With r²SCAN, we obtain for O-site Cl (Cl_O) in calcium platinum bismuth oxide (Ca4PtBiO) (I4mm, No. 107) (substitution level 1/5) a lattice constant a of 4.712 Å, a lattice constant c of 16.08 Å, a mean distance from the doped site to its 5 nearest neighbours of 2.669 Å and a change in volume per atom of 3.846 %.
With r2SCAN+D3(BJ), we obtain for As substituting for Se (site 2 of 3) in NiV2Se6 (C2/m) (1 in 18) a lattice constant a of 12.34 Å, a lattice constant b of 3.193 Å, a lattice constant c of 10.02 Å, a mean distance from the doped site to its 3 nearest neighbours of 2.444 Å and a change in volume per atom of -0.851 %.
Calculations on Cu-site Mg (Mg_Cu) in calcium copper oxide (CaCu2O3) (Pmmn, No. 59) (substitution level 1/16) with r²SCAN (remark: doubtful: the k-mesh, or the interpolation on it, may be too coarse) yield a lattice constant a of 4.072 Å, a lattice constant b of 10.11 Å and a lattice constant c of 3.517 Å.
Calculations on Ir3Rh3Pt2Al8 intermetallic (Fmm2, No. 42) with r²SCAN (remark: doubtful: the k-mesh, or the interpolation on it, may be too coarse) yield a lattice constant a of 6.475 Å, a lattice constant b of 8.203 Å and a lattice constant c of 16.40 Å.